When diffusion of Ni along the coincidence interface between Rh(111) and Ti-terminated TiN(111) (surface cell ratio 16:13, misorientation 13.9°, ε1 = -0.4% and ε2 = -0.4% in TiN) is calculated with RPBE (remark: the same calculation in r2SCAN missed its lab check; an idealized interface; metastable, as the host can rebuild around the defect), the Em(Ni_Rh–V_Rh) along [-101] is 1.62 eV and the Em(Ni_Rh–V_Rh) along [1-21] is 1.62 eV.